First-principles data

Pt2Zn4AlSi, (11-20) film, about 10 Å thick (on the ordered crystal's own axes), with Ni for the outermost Pt / PBEsol / mean nearest-neighbour distance: 2.429 Å / geometric thickness (center to center of the outermost atoms): 8.566 Å / shortest interatomic distance between a substituted site and the remainder of the film: 2.173 Å
Cs4RuO4 (space group I4/m), (100) slab, film 4.3 angstroms in thickness / HSE06 (remark: not the ground state) / mean nearest-neighbour distance: 2.350 Å / height difference between the highest and lowest nuclei in the film: 3.802 Å / shortest nearest-neighbor distance: 1.871 Å
IrP2 (iridium diphosphide) (space group P2_1/c), (010) slab, film 11.6 angstroms in thickness / r2SCAN / mean nearest-neighbour distance: 2.239 Å / height difference between the highest and lowest nuclei in the film: 10.23 Å / shortest nearest-neighbor distance: 2.191 Å
Ag3Al (space group C2/c), (001) slab, film 9.4 angstroms in thickness / r2SCAN / mean nearest-neighbour distance: 2.790 Å / height difference between the highest and lowest nuclei in the film: 7.333 Å / shortest nearest-neighbor distance: 2.763 Å
MgLaRhSi2 (space group I-4m2), (100) slab, film 4.1 angstroms in thickness / r2SCAN / mean nearest-neighbour distance: 2.561 Å / height difference between the highest and lowest nuclei in the film: 3.703 Å / shortest nearest-neighbor distance: 2.372 Å
Mg3ZrCu4 (space group R-3m), (10-10) slab, film 3.8 angstroms in thickness / r2SCAN / mean nearest-neighbour distance: 2.554 Å / height difference between the highest and lowest nuclei in the film: 3.018 Å / shortest nearest-neighbor distance: 2.478 Å
Au2In (space group Cmc2_1), (100) slab, film 8.8 angstroms in thickness / PBEsol (remark: doubtful: the cells may differ in a second way, such as a distortion that only some of them made, so their differences needn't come from the stated change) / mean nearest-neighbour distance: 2.820 Å / height difference between the highest and lowest nuclei in the film: 7.157 Å / shortest nearest-neighbor distance: 2.817 Å
Cs3Rb3Bi2 (space group P3m1), (11-20) slab, film 16.1 angstroms in thickness / PBEsol / mean nearest-neighbour distance: 3.773 Å / height difference between the highest and lowest nuclei in the film: 15.36 Å / shortest nearest-neighbor distance: 3.596 Å
NbNi2Sn (space group Fm-3m), (110) slab, film 6.5 angstroms in thickness / r2SCAN / mean nearest-neighbour distance: 2.582 Å / height difference between the highest and lowest nuclei in the film: 4.818 Å / shortest nearest-neighbor distance: 2.504 Å
IrTe5 (space group C2/m), (010) slab, film 8.1 angstroms in thickness / r2SCAN / mean nearest-neighbour distance: 2.649 Å / height difference between the highest and lowest nuclei in the film: 6.532 Å / shortest nearest-neighbor distance: 2.510 Å
Nb3N2 (space group R-3c), (10-11) slab, film 6.5 angstroms in thickness / r2SCAN / mean nearest-neighbour distance: 2.067 Å / height difference between the highest and lowest nuclei in the film: 5.346 Å / shortest nearest-neighbor distance: 1.980 Å
Nb2Sn3S7Se3 (space group Cm), freestanding sheet, 2 layers thick / r²SCAN+D3(BJ) / mean nearest-neighbour distance: 2.518 Å / geometric thickness (center to center of the outermost atoms): 9.586 Å / mean interlayer spacing ⟨d⟩: 6.042 Å
Ti5Te4 (space group I4/m), (101) slab, film 13.8 angstroms in thickness / r2SCAN / mean nearest-neighbour distance: 2.723 Å / height difference between the highest and lowest nuclei in the film: 12.71 Å / shortest nearest-neighbor distance: 2.623 Å
Cs4PtO4 (space group I4/m), (001) slab, film 8.8 angstroms in thickness / r2SCAN / mean nearest-neighbour distance: 2.275 Å / height difference between the highest and lowest nuclei in the film: 6.117 Å / shortest nearest-neighbor distance: 1.943 Å
SnAs (tin monoarsenide) (space group I4mm), (100) slab, film 4.0 angstroms in thickness / r2SCAN / mean nearest-neighbour distance: 2.631 Å / height difference between the highest and lowest nuclei in the film: 1.871 Å / shortest nearest-neighbor distance: 2.631 Å
Hf2CrRh (space group P4/mmm), (110) slab, film 6.8 angstroms in thickness / r2SCAN / mean nearest-neighbour distance: 2.739 Å / height difference between the highest and lowest nuclei in the film: 4.630 Å / shortest nearest-neighbor distance: 2.668 Å
Sc2SbTe (space group R3m), (11-20) surface, 6.0 Å film / r2SCAN / mean nearest-neighbour distance: 2.822 Å / height difference between the highest and lowest nuclei in the film: 4.672 Å / shortest nearest-neighbor distance: 2.761 Å
Ti2V2C3 (space group C2/m), (010) surface, 4.5 Å film / PBEsol / mean nearest-neighbour distance: 1.971 Å / height difference between the highest and lowest nuclei in the film: 3.054 Å / shortest nearest-neighbor distance: 1.932 Å
CoPSe (cobalt phosphoselenide) (space group Pbca), (001) slab, film 16.6 angstroms in thickness / r2SCAN / mean nearest-neighbour distance: 2.227 Å / height difference between the highest and lowest nuclei in the film: 15.05 Å / shortest nearest-neighbor distance: 2.120 Å
CaScSb (space group I4/mmm), (001) surface, 16.0 Å film / r2SCAN / mean nearest-neighbour distance: 3.138 Å / height difference between the highest and lowest nuclei in the film: 13.47 Å / shortest nearest-neighbor distance: 3.075 Å
Ca3AgGa3Sn2 (space group P-62m), (10-10) slab, film 18.8 angstroms in thickness / r2SCAN / mean nearest-neighbour distance: 2.887 Å / height difference between the highest and lowest nuclei in the film: 17.60 Å / shortest nearest-neighbor distance: 2.782 Å
RuNbO4 (space group P-421m), (100) surface, 4.8 Å film / r2SCAN / mean nearest-neighbour distance: 1.859 Å / height difference between the highest and lowest nuclei in the film: 4.633 Å / shortest nearest-neighbor distance: 1.812 Å
L12 TaRh3 (space group Pm-3m), (111) surface, 4.4 Å film / r2SCAN / mean nearest-neighbour distance: 2.529 Å / height difference between the highest and lowest nuclei in the film: 2.177 Å / shortest nearest-neighbor distance: 2.529 Å
MgTi5N6 (space group C2/m), (010) slab, film 8.9 angstroms in thickness / r2SCAN / mean nearest-neighbour distance: 2.038 Å / height difference between the highest and lowest nuclei in the film: 7.471 Å / shortest nearest-neighbor distance: 1.974 Å
Cu3Sn (space group Pm-3m), (111) slab, film 6.6 angstroms in thickness / r2SCAN / mean nearest-neighbour distance: 2.618 Å / height difference between the highest and lowest nuclei in the film: 4.958 Å / shortest nearest-neighbor distance: 2.580 Å
Sc3BiTe2 (space group I4/mmm), (110) slab, film 11.7 angstroms in thickness / r2SCAN / mean nearest-neighbour distance: 2.900 Å / height difference between the highest and lowest nuclei in the film: 9.641 Å / shortest nearest-neighbor distance: 2.832 Å
Ti2AgAl3 (space group P3m1), (11-20) slab, film 5.8 angstroms in thickness / r2SCAN / mean nearest-neighbour distance: 2.658 Å / height difference between the highest and lowest nuclei in the film: 4.196 Å / shortest nearest-neighbor distance: 2.638 Å
YbHg3 (space group P6_3/mmc), (0001) slab, film 9.9 angstroms in thickness / r2SCAN / mean nearest-neighbour distance: 3.152 Å / height difference between the highest and lowest nuclei in the film: 7.979 Å / shortest nearest-neighbor distance: 3.104 Å
ScGeBiTe4 (space group R3m), freestanding sheet, number of layers: 1 / rev-vdW-DF2 / mean nearest-neighbour distance: 2.963 Å / geometric thickness (center to center of the outermost atoms): 10.72 Å / unit-cell parameter a: 4.248 Å
CsCoF3 (space group P6_3/mmc), (11-20) slab, film 9.3 angstroms in thickness / HSE06 / mean nearest-neighbour distance: 2.223 Å / height difference between the highest and lowest nuclei in the film: 8.737 Å / shortest nearest-neighbor distance: 2.000 Å
MgPb2Sn2Se5 (space group Imm2), (010) surface, 12.0 Å film / HSE06 / mean nearest-neighbour distance: 2.746 Å / height difference between the highest and lowest nuclei in the film: 9.900 Å / shortest nearest-neighbor distance: 2.667 Å
Y3MnAl3Ge2 (space group P-62m), (10-10) slab, film 11.9 angstroms in thickness / r2SCAN (remark: not the ground state) / mean nearest-neighbour distance: 2.742 Å / height difference between the highest and lowest nuclei in the film: 10.87 Å / shortest nearest-neighbor distance: 2.638 Å